DFT results

Eu2AlTaO6 [Fm-3m]; DFT (PBE); bulk modulus B: 175 GPa
trigonal CdSnTeO6 [P312, no. 149]; hybrid DFT (HSE06); computed smallest direct gap: 3.72 eV
Na3Fe2N4 [P-1]; DFT (r2SCAN); maximum magnetic moment on an individual atom: 2.25 Bohr magnetons; saturation magnetisation μ_0M_s: 0.00 T; magnetic energy difference ΔE = E_other − E_FM (lowest-energy other order): -218 meV per magnetic atom
cubic Ta2ReRh [Fm-3m, no. 225]; DFT (r2SCAN); volume: 16.1 Å³/atom
rhombohedral ZrTa5B4C4 [R-3m, no. 166]; DFT (r2SCAN); net magnetic moment μ: 0.00 μB/atom
MoS2 [P63/mmc]; HSE06+D3; computed smallest direct gap: 2.27 eV; ρ: 5.33 g/cm³; energy above the convex hull of competing phases: -263 meV/atom; vs experiment: density 5.06 g/cm³ (hexagonal, molybdenite, 288 K)
cubic Se [Im-3m, no. 229]; DFT (PBE); E_form: 0.30 eV per atom; vs experiment: Se (amorphous, vitreous): formation enthalpy 5 kJ/mol (298 K, relative to gray Se)
Fe5Al3O12 [P1]; DFT (r2SCAN); ρ: 4.83 g/cm³; energy above the convex hull of competing phases: 59 meV/atom; atomization energy per atom: 5.65 eV per atom
hexagonal BaNiC2 [P-6m2, no. 187]; r2SCAN+rVV10; net magnetic moment μ: 0.00 μB/atom
monoclinic RbLuBr4 [P2/c, no. 13]; DFT (PBE); E_form: -1.82 eV per atom
orthorhombic Pt3S2Br2 [Immm, no. 71]; r2SCAN+rVV10; net magnetic moment μ: 0.00 μB/atom
orthorhombic InSnBr3 [Cmcm, no. 63]; the Wannier-Mott model (on r2SCAN's masses and permittivity); computed E_b of the optical-gap exciton: 0.09 eV
tetragonal Cs4PbMnTe4 [I-4, no. 82]; DFT (PBE); maximum magnetic moment on an individual atom: 4.21 Bohr magnetons; saturation magnetisation μ_0M_s: 0.00 T; magnetic energy difference ΔE = E_other − E_FM (lowest-energy other order): -13 meV per magnetic atom
monoclinic Li2Mo4O13 [C2, no. 5]; DFT (PBE); net magnetic moment μ: 0.00 μB/atom
tetragonal ThMgAl [I4/mmm, no. 139]; DFT (r2SCAN); maximum magnetic moment on an individual atom: 0.11 Bohr magnetons; saturation magnetisation μ_0M_s: 0.05 T; absolute value of the spin polarization at E_F: 23 %; magnetic energy difference ΔE = E_other − E_FM (lowest-energy other order): 10 meV per magnetic atom
rock-salt AgO; DFT (PBE); net magnetic moment μ: 0.00 μB/atom